Computed values

Compound  Space group  System  Functional  Remark  Result
Fe3Co5  P4mm, No. 99  nickel-for-cobalt substitution (NiCo) (site 1 of 5), 1/20 substitution  PBEsol  -  density of states within about 0.4 eV of the Fermi level 0.970 states/eV per atom; spin polarisation near the Fermi level -59.30 %; net spin moment of the cell 64.54 μB; largest spin moment on one atom 2.709 μB
La3Rh2NiSn3  P-62m, No. 189  -  PBEsol  without LO-TO splitting  top optical phonon 193 cm-1
La2Pd6Al  R-3m  (0001) surface, 11.6 Å film  vdW-DF-C09  -  work function 4.21 eV
Y3Au4Si4  Immm, No. 71  silver-for-gold substitution (AgAu) (3-fold site), 25% Ag substitution  v2-sregTM  -  density of states within about 0.4 eV of the Fermi level 0.389 states/eV per atom
FeSi-type ruthenium monosilicide  -  silver-for-ruthenium substitution (AgRu), 1/16 substitution  r2SCAN  -  lattice constant a 4.721 Å; mean distance from the doped site to its 13 nearest neighbours 2.737 Å; change in volume per atom 0.813 %
Ba2RhNi2  R-3m, No. 166  (10-10) slab, 3.7 Å thick  HISS  doubtful: a label or description may not fit the structure that was computed  density of states within about 0.2 eV of the Fermi level 0.523 states/eV per atom; spin polarisation near the Fermi level 29.20 %; largest spin moment on one atom 0.980 μB
NiSn6Bi  C2/m  (110) surface, 10.3 Å film  LDA  -  density of states within about 0.2 eV of the Fermi level 0.479 states/eV per atom
LaRhIn  P-62m, No. 189  (10-10) slab, 6.5 Å thick  r2SCAN  -  mean distance to the nearest neighbour 2.817 Å; distance between the film's outermost nuclei 5.190 Å; shortest distance between two atoms 2.731 Å
NpCu2Ge2  I4/mmm  (100) surface, 4.0 Å film  PBEsol  -  density of states within about 0.2 eV of the Fermi level 1.464 states/eV per atom; spin polarisation near the Fermi level 81.20 %; largest spin moment on one atom 3.703 μB
TaW5Mo4  P4/mmm, No. 123  (110) slab, 6.7 Å thick  EAM (force field)  -  surface energy 2.34 J/m2
Li2PdBr6  P-31m, No. 162  neutral hydrogen interstitial (H_i), cell size N_atoms = 27  HSE06+D3(BJ)  -  computed gap between filled and empty levels 0.000 eV
CoAl3  P42/mnm, No. 136  (100) slab, 6.2 Å thick  r2SCAN  -  density of states within about 0.2 eV of the Fermi level 0.592 states/eV per atom